Calculated properties

AuPdSn8 (space group C222, No. 21), (010) facet, 17.4 Å slab by DFT-PBE (remark: doubtful) -> near-Fermi-level density of states (DOS, window half-width ≈ 0.2 eV) 0.434 states/eV per atom
CdMgSe2 (space group I-42d, No. 122), (110) facet, 4.2 Å slab by PBE+D3(BJ) -> theoretical band gap Eg 2.72 eV